DFT results

Rb2LiYAt6 (space group Fm-3m); r²SCAN+rVV10; electron density-of-states effective mass 4.8 m_e; 300 K effective density of conduction-band states NC 2.6e+20 per cm³; gap to the next-higher conduction band 0.00 eV; hole effective mass mh* 0.98 m_e; hole DOS mass mdh 4.1 m_e; effective density of states at the valence band edge at room temperature 2.1e+20 per cm³